DFT results

formula & case & method & remark & increase in the optical gap ΔE$_g$,opt (undoped host, rigid bands, equal electron density) [eV] & rigid-band electron optical effective mass of the undoped host at equal carrier density [m₀] & unscreened free-carrier plasma energy from rigid filling of the undoped host's conduction bands to the same electron concentration [eV] \\
\hline
S-substituted InP (F-43m, 1.56% S occupancy on the P site, 3.1×10²⁰ cm⁻³) & periodic array of neutral dopants, at the undoped r2SCAN+rVV10 lattice, no spin-orbit coupling & TASK on r2SCAN geometries & the same calculation in HSE06 missed its lab check & 0.712 & 0.267 & 1.26 \\